Computed values

We ran PW91 on ordered BiSb0.25As0.75 in R3m (remark: doubtful: it includes the strain energy of another functional's geometry) and found that its mixing energy relative to BiSb and BiAs in the R3m structure is 21.92 meV/atom.